Calculated properties

Task: estimate the OFR2 result for CrMnRh4Al2 (P4/mmm, No. 123).
Answer: electronic density of states near the Fermi level (within about 0.2 eV) 0.419 states/eV per atom, spin polarization near the Fermi level 84.87 % and highest spin magnetic moment among all atomic sites 3.677 μB

Task: estimate the AM05 result for ordered Cd0.5Zn0.5Te (Amm2, No. 38).
Answer: electronic density of states near the Fermi level (within about 0.2 eV) 0.261 states/eV per atom and ⟨vF⟩ 5.540 10⁵ m/s

Task: estimate the r2SCAN result for Y2Ir4InGe3 (P-4m2, No. 115).
Answer: electronic density of states near the Fermi level (within about 0.2 eV) 0.540 states/eV per atom

Task: estimate the HSE06 result for HfCuSi2 (P4/nmm, No. 129) (remark: doubtful: the k-mesh, or the interpolation on it, may be too coarse).
Answer: electronic density of states near the Fermi level (within about 0.2 eV) 0.301 states/eV per atom

Task: estimate the PBEsol+SOC result for Mn6ZnGe (P-6m2, No. 187).
Answer: electronic density of states near the Fermi level (within about 0.2 eV) 1.133 states/eV per atom, highest spin magnetic moment among all atomic sites 3.133 μB and maximum absolute local orbital moment 0.008 μB

Task: estimate the r2SCAN+rVV10 result for Zr2TaCu3 (P4/mmm, No. 123) (remark: doubtful: the cells may be in different spin or electronic states, so their differences needn't come from the stated change).
Answer: electronic density of states near the Fermi level (within about 0.2 eV) 1.007 states/eV per atom

Task: estimate the PBEsol result for Ru2RhNiAl4 (P4mm, No. 99) (remark: doubtful).
Answer: electronic density of states near the Fermi level (within about 0.2 eV) 0.501 states/eV per atom

Q: What does TM give for CoGaAl (P42/mmc) (+3% uniaxial strain along [001], other dimensions held)?
A: The electronic density of states near the Fermi level (within about 0.2 eV) is 0.529 states/eV per atom, the E(ε) − E(0) is 13.38 meV/atom and the uniaxial stress (+ tensile, − compressive) is 9.020 GPa.

Task: estimate the LDA result for Ca4Mn3Zn (Pmm2, No. 25) (at 1.5 GPa).
Answer: electronic density of states near the Fermi level (within about 0.2 eV) 1.136 states/eV per atom, spin polarization near the Fermi level -47.48 % and highest spin magnetic moment among all atomic sites 3.687 μB

Q: What does PBEsol give for ordered NiSn0.25Si0.75 (Cmm2, No. 35)?
A: The electronic density of states near the Fermi level (within about 0.2 eV) is 0.290 states/eV per atom, the Hill shear modulus is 62.24 GPa, the Young's modulus (Voigt–Reuss–Hill average) is 166.0 GPa, the polycrystalline Poisson's ratio ν (Hill average) is 0.334, the longitudinal wave velocity of the polycrystalline aggregate is 5.879 km/s and the vt (polycrystal) is 2.938 km/s.

Q: What does r2SCAN give for Ti6CSe2 (C2/m, No. 12) (-1.2% equibiaxial strain in (001))?
A: The electronic density of states near the Fermi level (within about 0.2 eV) is 0.631 states/eV per atom, the E(ε) − E(0) is 3.122 meV/atom and the mean in-plane normal stress in the tension-positive convention is -2.882 GPa.

Task: estimate the PBEsol result for Y8ON (C2) (-1.5% biaxial strain in the (010) plane).
Answer: electronic density of states near the Fermi level (within about 0.2 eV) 1.162 states/eV per atom, E(ε) − E(0) 2.382 meV/atom and mean in-plane normal stress in the tension-positive convention -0.957 GPa

Q: What does r2SCAN give for SmTeF (P4/nmm)?
A: The electronic density of states near the Fermi level (within about 0.2 eV) is 1.055 states/eV per atom, the spin polarization near the Fermi level is 65.32 % and the highest spin magnetic moment among all atomic sites is 5.176 μB.

Q: What does r2SCAN give for Rh4NiCu (P3m1, No. 156)?
A: The electronic density of states near the Fermi level (within about 0.2 eV) is 1.185 states/eV per atom, the spin polarization near the Fermi level is -12.58 % and the highest spin magnetic moment among all atomic sites is 1.002 μB.

Q: What does HISS give for Co7Ni2 (P-31m, No. 162)?
A: The electronic density of states near the Fermi level (within about 0.2 eV) is 0.392 states/eV per atom, the spin polarization near the Fermi level is -45.05 % and the highest spin magnetic moment among all atomic sites is 2.306 μB.

Task: estimate the LDA result for Ba2WAgO6 (C2/m, No. 12).
Answer: electronic density of states near the Fermi level (within about 0.2 eV) 0.248 states/eV per atom